Calculated properties

Compound; Symmetry; Theory; Elastic Debye temperature [K]
monoclinic Sc2TiGeO7; Cm, #8; r2SCAN; 547.1